Calculated properties

P2(ads) → 2 P(ads) on Ru(10-15) | optB88-vdW//rev-vdW-DF2 (remark: the same calculation in rev-vdW-DF2 missed its lab check; the saddle has no imaginary mode on a rigid slab; the top lies below the separated reactants or products) | energy barrier for the surface reaction from the adsorbed initial state: -0.01 eV